{"compound": "BeHgZn2S4", "space_group": "#160", "method": "HSE06", "formation energy [eV atom⁻¹]": -0.74}
{"compound": "In2SnS", "space_group": "I-42d", "system": "Sb substituting for Sn, 1 in 8", "method": "r2SCAN", "a-axis lattice constant [Å]": 6.249, "lattice parameter c [Å]": 12.81, "average nearest-neighbor distance at the 4-coordinate dopant site [Å]": 2.849, "change in average atomic volume [%]": 0.594}
{"compound": "FePd6Zn5", "space_group": "#12", "system": "(100) surface plane, d_slab = 19.6 Å", "method": "optB88-vdW", "total magnetic moment per atom [μB/atom]": 0.28}
{"compound": "RuCoCu2", "space_group": "P4/mmm", "system": "Pd substituting for Ru, 1 in 9", "method": "vdW-DF-cx", "remark": "doubtful", "cell spin magnetic moment [μB]": 18.27}
{"compound": "Au7Al5", "space_group": "#12", "system": "point defect Ag_Au (next to 4 Al and 9 Au), substituted fraction x = 1/21", "method": "PET-OMAD-S (machine-learned potential)", "substitutional energy [eV]": 0.17}
{"compound": "ZrPtSe4", "space_group": "C2/m", "system": "neutral Li interstitial, 36-atom cell", "method": "r2SCAN+rVV10", "calculated maximum bandgap in the neighbourhood of the Fermi energy [eV]": 0.490, "calculated occupied-unoccupied gap [eV]": 0.000}
{"compound": "ScCo2Mg", "space_group": "#63", "method": "HSE06", "calculated energy band gap [eV]": 0.00}
{"compound": "TiNb10", "space_group": "#12", "system": "(001) surface plane, d_slab = 18.5 Å", "method": "r2SCAN", "mean NN distance [Å]": 2.748, "film thickness t from the outermost nuclear positions [Å]": 17.56, "closest atom–atom distance [Å]": 2.596}